SrRhGe3 (space group I4mm) | GGA-PBEsol | density of states within about 0.2 eV of the Fermi level 0.349 states/eV per atom | shear modulus (Hill average) 40.90 GPa | Young's modulus (Hill average) 106.7 GPa | elastic constant C11 143.4 GPa | elastic constant C12 55.01 GPa | elastic constant C13 67.37 GPa
Ca2PdAu3Ga4 (space group C222), Ag dopant on an Au site (Ag(Au)) (4-fold site), 1-in-9 replacement | SOGGA | density of states within about 0.4 eV of the Fermi level 0.416 states/eV per atom
Ta2NbMo8 (space group C2/m) | GGA-PBEsol | density of states within about 0.4 eV of the Fermi level 0.528 states/eV per atom | shear modulus (Hill average) 111.2 GPa | Young's modulus (Hill average) 291.8 GPa | Poisson's ratio (Hill average) 0.312 | longitudinal speed of sound in a polycrystal 5.915 km/s | transverse speed of sound in a polycrystal 3.093 km/s
Hf4Zn2In5 (space group P2/m) | r2SCAN meta-GGA | density of states within about 0.4 eV of the Fermi level 0.358 states/eV per atom | shear modulus (Hill average) 60.04 GPa | Young's modulus (Hill average) 150.6 GPa | Poisson's ratio (Hill average) 0.254 | longitudinal speed of sound in a polycrystal 4.161 km/s | transverse speed of sound in a polycrystal 2.389 km/s
Heusler MnFe2Al (space group Fm-3m), Co substituting for Mn, 1 in 8 | PBEsol+DMFT (remark: not the ground state) | largest lasting moment of a d shell in the paramagnet 2.323 μB | largest instantaneous moment of a d shell 2.792 μB
Nb2RhAl3 (space group P6_3/mmc), (10-10) surface, 9.0 Å thick layer | r²SCAN+SOC | work function 3.92 eV
URu2Si2 (space group C2/m), Y dopant on a U site (Y(U)), 1-in-6 replacement | GGA-PBEsol | lattice constant a 5.803 Å | lattice constant b 9.473 Å | lattice constant c 4.105 Å | mean distance from the doped site to its 18 nearest neighbours 3.191 Å | change in volume per atom 0.266 %
Sr5N2S2 (space group C2/m), (110) surface, 13.4 Å film | r2SCAN meta-GGA | surface energy 0.69 J/m²